Calculated properties

HSEsol predicts that tetragonal vanadium niobium oxide VNbO4 (space group I-4m2) has a magnetic moment per atom of 0.33 μB/atom.
LDA predicts that trigonal chromium manganese telluride CrMnTe2 (space group P-3m1) has a magnetic moment per atom of 1.68 μB/atom.
r²SCAN gives tetragonal CoAgAl2 intermetallic (space group P4/mmm) (+2% axial strain along [001] at fixed cross-section) a magnetic moment per atom of 0.16 μB/atom.
rSCAN gives KBiRu2O6 (space group Imm2) a magnetic moment per atom of 0.40 μB/atom.
GGA-PBEsol gives orthorhombic iron cobalt boride FeCoB2 (space group Pmn21) (uniaxially strained by +3% along [010]) a magnetic moment per atom of 0.29 μB/atom.
GGA-PBE predicts that cubic FeIrPt2 intermetallic (space group Fm-3m) has a magnetic moment per atom of 0.80 μB/atom.
WC predicts that V4Co7Ge6 (space group Im-3m) has a magnetic moment per atom of 0.29 μB/atom.
GGA-PBEsol gives CuMnO2 (space group C2/m) (+3.6% shear strain between [001] and [010]) (remark: not the ground state) a magnetic moment per atom of 1.00 μB/atom.
r²SCAN predicts that hexagonal LiCo2 intermetallic (space group P63/mmc) (ferromagnetic order) has a magnetic moment per atom of 1.10 μB/atom.
PBE+rVV10L gives monoclinic vanadium(II) chloride (space group C2/m) a magnetic moment per atom of 0.00 μB/atom.
LDA predicts that NiAs-type chromium antimonide has a magnetic moment per atom of 1.26 μB/atom.
GGA-PBE predicts that CoCu (space group R-3m) (+1.5% uniaxial strain along [11-20]) has a magnetic moment per atom of 0.79 μB/atom.